compound, symmetry, system, theory, result
pyrochlore Ta2Pb2O7, -, -, r²SCANh, theoretical bandgap 2.50 eV
Ti2K2Cs4O7, P21/c, temperature: 300, Boltzmann equation in r²SCAN, "average lattice thermal conductivity at 300 K (r2SCAN) 0.58 W/mK; κ_lat along the lowest-conductivity axis (T = 300 K, BTE, r²SCAN) 0.53 W/mK; κ_L anisotropy (max/min) at 300 K from the r²SCAN phonon BTE 1.17; mean ratio of phonon line width to phonon frequency at 300 K (DFT-BTE, r2SCAN) 6.82 %; ratio of coherence conductivity κ_c to total lattice thermal conductivity κ_L at 300 K (BTE with the r2SCAN functional) 42.45 %"
AlTaOs2, Fm-3m, -, DFT-r2SCAN, K_0 291 GPa
SnZnAsP, I212121, -, "strained cells' levels (r²SCAN, without spin-orbit coupling)", deformation potential constant for holes 1.8 eV
Y2Zr4O11, Cm, -, DFT-r2SCAN, net magnetic moment μ 0.00 Bohr magnetons per atom
Mg16Cr3S19, R3, temperature: 300, "Boltzmann equation in PET-OMat, on a structure that the potential relaxed and DFT didn't", "MLIP-BTE ⟨κ_lat⟩ at 300 K 2.78 W/mK; largest eigenvalue of the κ_l tensor at 300 K (MLIP + BTE) 2.97 W/mK; smallest principal value of the MLIP-based BTE lattice thermal conductivity tensor at 300 K 2.69 W/mK; κ_L,max/κ_L,min at 300 K (MLIP, BTE) 1.11; average isotopically pure lattice thermal conductivity at 300 K (BTE, machine-learning potential) 2.79 W/mK; mean relative phonon linewidth at 300 K (BTE, machine-learning potential) 2.94 %"
ZnHgTe2, I-42d, "temperature: 900, bands: hse06, carriers: holes, doping: 19", r²SCAN's bands fitted to HSE06's (with spin-orbit coupling), HSE06+SOC band gap of the bands used 0.71 eV
Al3LaSrO7, Cmm2, -, DFT-r2SCAN, modulus of rigidity (G) 59 GPa; Young modulus 151 GPa
Ni4Mg3O8, P1, -, r²SCAN+U, K_0 168 GPa
Rh4AgIn5, P3m1, -, DFT-r2SCAN, net magnetic moment μ 0.00 Bohr magnetons per atom
spinel Al2CdO4, -, "wavelength: 213, thickness: 1000, diameter: 30, bias: 2, gap: G0W0, bands: semilocal", AMSET (on r²SCAN's bands), electron mobility in the photodiode 242.2 cm² V⁻¹ s⁻¹; photodiode hole mobility μ_h 27.3 cm² V⁻¹ s⁻¹
HgZnBe2Te4, I-4, -, DFT-r2SCAN, electronic dielectric permittivity ε_el (r2SCAN meta-GGA) 8.38